- ordered Ta0.5Nb0.5W [F-43m, cubic], with the lattice vectors of TaW2Mo: PBE computed band gap 0.0 eV